DFT results

Au$_2$FeMn$_3$C$_2$ in Pm
functional: r²SCAN+rVV10
net magnetic moment μ: 1.29 μB per atom

Co$_3$Pt$_2$ in R-3m, on the lattice of Pt2Cu3
functional: EAM (force field)
remark: without LO-TO splitting
highest phonon wavenumber at q = 0 (without LO–TO splitting): 276 1/cm

Ti$_3$HfN$_2$ in Amm2
functional: HSE
calculated VBM–CBM gap: 0.00 eV

Rh$_3$CaSiGe in P-6m2
functional: GGA-PBEsol
remark: doubtful
N(E) within ~0.2 eV of E$_F$: 0.299 states/eV per atom

Ge$_8$SSe$_3$Te$_4$ in R-3m
functional: PET-MAD-S 1.6 (machine-learned potential)
E$_{form}$: -0.06 eV/atom

4H-ZnS in P63mc
functional: HSE
calculated VBM–CBM gap: 3.51 eV
expt.: band gap 3.85 eV (4H)

AlIrMnTa in F-43m
functional: MACE-MPA-0 (machine-learned potential)
arithmetic mean of the Voigt and Reuss shear moduli: 89.08 GPa
Young's modulus (Voigt–Reuss–Hill average): 237.2 GPa
elastic tensor component C$_{11}$: 306.8 GPa
elastic tensor component C$_{12}$: 198.7 GPa
elastic tensor component C$_{44}$: 124.5 GPa
Hill-averaged Poisson ratio: 0.332

HfCa$_6$Se$_5$S$_3$ in Fmm2
functional: HSE
calculated VBM–CBM gap: 2.90 eV

Pd$_2$ZrHf$_3$ in P4mm
functional: HSE
volume per atom: 19.6 Å³/atom

AlZn$_2$MgCa in I-4m2, +0.75% biaxial strain in the (001) plane
functional: r²SCAN
volume per atom: 20.7 Å³/atom

TaTlSrBaO$_6$ in F-43m
functional: r²SCAN+D3(BJ)-ATM
max. Γ phonon freq. (computed cell): 839.4 1/cm

NiVZrHf in P4mm
functional: PBEsol+DMFT
max. long-lived d moment (PM state): 1.541 μ_B
max. d-shell μ$_{inst}$: 2.355 μ_B
quasiparticle mass renormalisation: 2.295